DFT results

RPBE//rev-vdW-DF2 run on the reaction CH2N* → CH2* + N* on Mo(110) (remark: not checked against measurements) finished: reaction energy at infinite separation of the adsorbed species = -0.51 eV
r2SCAN+rVV10 run on vacuum-separated HfO₂ (111) slab containing 5 cation planes and constructed from the nonpolar orthorhombic structure (space group Pbcn), hkl for a 4.9 × 5.7 × 5.2 Å cell, ε_biax = -1.5%, bare (remark: not checked against measurements; the film left that phase as it relaxed, and what it became depends on the search; the k-mesh can miss a band edge) finished: mean ionization potential (IP) of the top and bottom surfaces = 7.35 eV, depth of the conduction band minimum below the vacuum level, averaged over both faces = 2.78 eV, theoretical energy gap (counting any surface states) = 4.6 eV
LC-ωPBE-D3(BJ)/SMD//B3LYP-D4 run on the aqueous cleavage of the Ti-O bond of Ti(OH)3-OTi(OH)3 (a cluster model of TiO2) by H2PO4⁻, 3 further explicit waters, etchant at 1 mol/L, an alternative to the lowest path found, a path on which the metal first binds the new group (remark: this method missed its lab check; the metal has fewer neighbors than in many solids, so may react far more easily than its film; the metal may hold too few waters; ωB97M-V's barriers on metals are below measured ones; forms with a further bridge, which can be much lower, were left out) finished: effective activation Gibbs energy at 25 °C (maximum rise above the lowest preceding minimum, reactants included) = 59.3 kJ/mol
r2SCAN+rVV10//rev-vdW-DF2 run on step with initial state cyclo[C(CH₃)(NCH₃)N(CH₃)Si]* and final state SiC(CH₃)(NCH₃)₂* on Ru (101̄1) (remark: not checked against measurements; a pose with a barely broken bond is lower) finished: reaction energy at infinite separation of the adsorbed species = 0.63 eV
binary-encounter-Bethe (BEB) theory on Hartree-Fock orbitals with an ωB97M-V threshold run on gaseous RuO2F, name: fluorodioxoruthenium (remark: not checked against measurements; its ionization threshold is unsure; Hartree-Fock's electronic state may differ from DFT's) finished: 12 eV total electron ionisation (EI) cross-section = 0.0363 Å², 15 eV total electron ionisation (EI) cross-section = 0.312 Å², 20 eV total electron ionisation (EI) cross-section = 1.26 Å², 30 eV total electron ionisation (EI) cross-section = 3.50 Å², 50 eV total electron ionisation (EI) cross-section = 5.81 Å², 70 eV total electron ionisation (EI) cross-section = 6.74 Å²
r2SCAN run on amorphous ternary oxide containing gallium and zinc in a mole ratio of 5 to 1, O atom (bonded to 3 Ga; 2.91 Å from the defect) at an O vacancy (charge 0; the missing O was bonded to 2 Ga and 1 Zn; nearest metals Ga at 1.6 Å, Ga at 1.8 Å, Zn at 2.5 Å, Ga at 3.0 Å and Ga at 3.3 Å) (remark: not checked against measurements; a learned potential made the glass; with the core hole its sign may differ) finished: initial-state O 1s binding energy relative to the average for oxygen in the defect-free film = 0.19 eV, initial-state ΔBE(O 1s) vs. the same atom without the defect = -0.22 eV
HSE06 ΔSCF on r2SCAN+rVV10 geometries run on gaseous 3-hexyne, C atom (bonded to 2 C; one of 2 alike), isolated molecule finished: C 1s ionization potential (IP, relative to vacuum, aligned to one experimental line) = 289.90 eV, XPS chemical shift of C 1s vs. C bonded to 4 H in CH₄(g) = -0.94 eV
r2SCAN-D4//ωB97X-D3(BJ) run on gas-phase dissociative ionization e⁻ + AlMe(NH2) → AlMe⁺ + NH2 + 2 e⁻ (remark: not checked against measurements) finished: thermodynamic threshold energy at 0 K = 10.70 eV
HSE06 run on low quartz (silica), phosphorus substituting for oxygen (PO), net spin moment: 1 μB for charge +4, 0 μB for charge +3, metastable defect configuration for charge +4 (remark: it has rearranged away from the named sites; one charge is never the lowest (negative U); an unsure charge correction; one vibration describes it poorly; such barriers missed their lab check, and real ones can be far lower) finished: Marcus barrier for electron capture in charge state +4 = 2.25 eV, classical hole capture barrier at charge +3 from the configuration coordinate diagram = 0.93 eV, hole capture barrier from Marcus theory (initial charge state +3) = 0.35 eV
CCSD(T)//ωB97X-D3(BJ) run on the gas-phase ion-pair formation e⁻ + C2F3Cl → CF2CCl⁺ + F⁻ + e⁻, parent molecule: chlorotrifluoroethylene (remark: not checked against measurements; a ground state's spin is unsure) finished: thermodynamic threshold energy at 0 K = 11.15 eV
B2GP-PLYP-D3(BJ)//ωB97X-D3(BJ) run on gas-phase dissociative ionization e⁻ + Et2S → CH3CHSCH2CH3⁺ + H + 2 e⁻, parent molecule: diethyl sulfide (remark: not checked against measurements) finished: thermodynamic threshold energy at 0 K = 10.10 eV
HSE06 run on missing O atom near the interface of amorphous SiO₂ with amorphous InGaZnO₄, 1.2 Å into the amorphous InGaZnO4 from interface 2, total charge +2, reaction: H in the O vacancy + H on a nearby anion → the vacancy + H2 (remark: one path at one site in one model; the bonds that change differ from those named; an end point may not be fully relaxed; may include a change elsewhere in the stack; more than one step, with one saddle converged; the path dips below its end; not checked against measurements) finished: barrier height for the reverse reaction = 0.74 eV
PBE0-D3(BJ) run on gas-phase reaction AlHBr2 → AlHBr + Br finished: d_reactant(Al-Br), leaving ligand = 2.237 Å, sum of Wiberg-Mayer bond orders to the leaving ligand = 1.04, inverse compliance constant of the breaking bond = 220 N/m, q_Bader(leaving ligand) in the reactant = -0.79 e, vertical bond dissociation energy, electronic energy only = 431 kJ/mol
HSE06 on r2SCAN+rVV10 geometries run on Al,Nb:HfO₂, orthorhombic Pbcn, 6.25% Al + 6.25% Nb on cation sites, unstressed, disorder represented by a single Hf₂₈Al₂Nb₂O₆₄ quasirandom cell (remark: not checked against measurements) finished: theoretical energy gap (counting any defect levels) = 5.0 eV
rev-vdW-DF2 run on cyclo[CH2CH2CH2CHCH] adsorbed on Al-terminated γ-TiAl(110) (remark: this method missed its lab check on binding energies) finished: harmonic Gibbs free energy of adsorption at 10 Pa and 200 °C = 0.65 eV, harmonic Gibbs free energy of adsorption at 10 Pa and 300 °C = 0.89 eV, harmonic Gibbs free energy of adsorption at 10 Pa and 400 °C = 1.13 eV
HSE06 (relaxed in HSE06) run on N on O's site in amorphous In-Ga-Zn oxide (In:Ga:Zn = 2:1:1), at an O site originally bonded to In at 2.02 Å, In at 2.06 Å, In at 2.12 Å (remark: a learned potential made the glass; not checked against measurements, and a related check on crystals missed; the RPA puts such levels lower in energy; one site in one model) finished: Ec − ε(+1/-1) = 0.51 eV